Simulation summary

Crystal; Case; Functional; Remark; Result
outward diffusion of B at the Al-terminated γ-TiAl(110) surface; indices of the four-atom cell, 1.5 B atoms/nm², from its most stable site 2.15 to 5 Å deep to that up to 2.15 Å deep; BEEF-vdW on rescaled rev-vdW-DF2 geometries; "not checked against measurements; a whole plane shifted sideways, so it may depend on the slab's size"; overall barrier (without zero-point energy) 1.98 eV
clean germanium (100) surface with buckled Ge-Ge dimers and p(2×2) periodicity; "etch step (*Ge)2(*GeI)GeI → the surface without it + GeI2(g) (GeI2 leaving, with its neighbour's I; once the site has reacted with 1 I2), 1.28 nm² cell"; r2SCAN+rVV10; "this method missed its lab check on barriers; for the first to leave a perfect terrace; its electronic state is in doubt; the products lie above the transition state; the saddle covers only part of the step"; overall barrier (largest rise from any state to a later one, desorption included) 4.22 eV
outward diffusion of N at the Ru(10-11) surface; 1.5 N atoms/nm², from its most stable site 2.15 to 4.3 Å deep to that up to 2.15 Å deep; rev-vdW-DF2; this method missed its lab check; "overall barrier (without zero-point energy) 1.20 eV; zero-point correction to the barrier 0 eV; rate prefactor (300 °C) 5.8e+12 s⁻¹"
inward migration of atomic chlorine at the (111) surface of copper; 2.0 Cl atoms/nm², from its most stable site on the surface to that 2.15 to 4.3 Å deep; rev-vdW-DF2; "not checked against measurements; a whole plane shifted sideways, so it may depend on the slab's size; the saddle leads to a state with a displaced host atom"; "overall barrier (without zero-point energy) 4.77 eV; zero-point correction to the barrier 0 eV"
a-GaF3; ligand transfer F* + Si(CH3)4 → CH3* + SiF(CH3)3, which hands CH3 to a top Ga atom (originally bonded to 5 F), 1.39 nm² cell; r2SCAN+rVV10; "this method missed its lab check on barriers; one site of one small amorphous model; the product has a lower form"; overall barrier (largest rise from any state to a later one, desorption included) 1.40 eV
(0001)-oriented LaF3 surface; ligand transfer F* + GaCl3 → Cl* + GaFCl2, which hands Cl to a top La atom (originally bonded to 9 F), 1.33 nm² cell; r2SCAN+rVV10; "this method missed its lab check on barriers; a higher saddle may lie on the way; a lower path may exist; a more strongly bound state lies off this path"; overall barrier (largest rise from any state to a later one, desorption included) 1.96 eV
low-cristobalite SiO2(101) carrying 4.9 single (Q³) SiOH groups per 100 Å²; "reaction O-SiH3* + OH → O-SiH2* + H2O (hydrogen abstraction by a radical; following O-H* + SiH3(NiPr2) → O-SiH3* + HNiPr2; the grafted Si is bonded to one O of the surface), 1.63 nm² cell"; HSE06-D3(BJ)//r2SCAN+rVV10; "not checked against measurements; no saddle was found"; overall barrier (largest rise from any state to a later one, desorption included) 0.61 eV
SrTiO3(001) (tetragonal phase, TiO2 termination, no adsorbates); "etch step *OH + *OH → *O + H2O(g) (H2O forming from OH and a neighbouring OH; once the site has reacted with 2 HCl), 1.21 nm² cell"; r2SCAN+rVV10; "not checked against measurements; a better way to the gas may need less; the initial surface may have a lower form"; overall barrier (largest rise from any state to a later one, desorption included) 2.08 eV
clean (100) surface of TiN; "etch step *NH2 + *NH → *N + NH3(g) (NH3 forming from NH2 and a neighbouring NH; once the site has reacted with 3 HBr), 1.16 nm² cell"; rev-vdW-DF2//r2SCAN+rVV10; "not checked against measurements; a higher saddle may lie on the way; its electronic state is in doubt; the initial surface may have a lower form; the reference surface relaxed to a lower form; the saddle covers only a later part of the step"; overall barrier (largest rise from any state to a later one, desorption included) 1.10 eV
inward migration of F at the Mo3Si(110) surface with Si termination; the most weakly bound atom of an adsorbed layer of 10.3 F atoms/nm² (7 per cell), with the others left on the surface, from its most stable site up to 2.15 Å deep to that 2.15 to 4.3 Å deep; rev-vdW-DF2; not checked against measurements; "overall barrier (without zero-point energy) 0.06 eV; zero-point correction to the barrier -0.02 eV; rate prefactor (300 °C) 6.4e+12 s⁻¹"
outward diffusion of H at the Si-terminated hexagonal MoSi2(10-11) surface; the most weakly bound atom of an adsorbed layer of 9.8 H atoms/nm² (7 per cell), with the others left on the surface, from its most stable site up to 2.15 Å deep to that on the surface; r2SCAN+rVV10 on rescaled rev-vdW-DF2 geometries; not checked against measurements; overall barrier (without zero-point energy) 0.13 eV
inward migration of S at the IrSi(011) surface with Si termination; axes b < a < c, 1.3 S atoms/nm², from its most stable site on the surface to that up to 2.15 Å deep; r2SCAN+rVV10 on rescaled rev-vdW-DF2 geometries; "not checked against measurements; a whole plane shifted sideways, so it may depend on the slab's size; a lower route may have been missed; the saddle leads to a state with a displaced host atom"; overall barrier (without zero-point energy) 4.71 eV
(110)-oriented ZnF2 surface; "ligand transfer F* + AlCl(CH3)2 → CH3* + AlFCl(CH3), which hands CH3 to a top Zn atom (originally bonded to 5 F; already with 1 CH3 in place of as many F), 1.65 nm² cell"; HSE06-D3(BJ)//r2SCAN+rVV10; "r2SCAN+rVV10 missed its lab check on barriers; a higher saddle may lie on the way; a lower path may exist; other bonds change too; the barrier may be largely the molecule's release from another site; the ligand ends on another atom"; overall barrier (largest rise from any state to a later one, desorption included) 2.38 eV
outward Cl diffusion at Al-terminated θ-CuAl2(001); 1.4 Cl atoms/nm², from its most stable site 2.15 to 5 Å deep to that up to 2.15 Å deep; rev-vdW-DF2; "not checked against measurements; metastable, as a structure with a displaced host atom lies lower"; "overall barrier (without zero-point energy) 0.64 eV; zero-point correction to the barrier -0.01 eV; rate prefactor (300 °C) 4.4e+12 s⁻¹"
HfF4(100); ligand transfer F* + Ti(NMe2)4 → NMe2* + TiF(NMe2)3, which hands NMe2 to a top Hf atom (originally bonded to 6 F), 1.52 nm² cell; rev-vdW-DF2//r2SCAN+rVV10; "r2SCAN+rVV10 missed its lab check on barriers; a higher saddle may lie on the way; a lower path may exist; a more strongly bound state lies off this path"; overall barrier (largest rise from any state to a later one, desorption included) 1.07 eV
(2×1) phase of Cl-covered Ge(001); reaction SiH3(g) + Cl* → SiH3Cl(g) (abstraction by a radical) at a surface Sn atom next to Ge, 2.56 nm² cell; rev-vdW-DF2//r2SCAN+rVV10; "r2SCAN+rVV10 missed its lab check on barriers; no saddle was found"; overall barrier (largest rise from any state to a later one, desorption included) 0.30 eV